Computed values

phonons alone in r2SCAN, at 300 K run on Al10Ga2NiMgSc (space group No. 99), spin-orbit: if heavy finished: phonon-limited electrical resistivity at room temperature (r2SCAN, including any spin-orbit correction) = 9.65 μΩ·cm, r2SCAN electron mean free path at room temperature, including any spin-orbit correction = 14.9 nm
phonons alone in r2SCAN, at 300 K run on Zr7N6Cl2 (space group No. 164), spin-orbit: if heavy finished: phonon-limited electrical resistivity at room temperature (r2SCAN, including any spin-orbit correction) = 81.73 μΩ·cm, r2SCAN electron mean free path at room temperature, including any spin-orbit correction = 2.0 nm